DFT results

The reaction O-H* + AlCl3 → O-AlCl2* + HCl (first ligand exchange) on hydroxylated wurtzite ZnO(10-10), with 3.0 terminal OH, 3.0 bridging OH and 3.0 H2O per nm² (1.34 nm² cell) was studied in r2SCAN+rVV10 (remark: other bonds change too), where its length of the newly formed Al-O bond in the product equals 1.76 Å.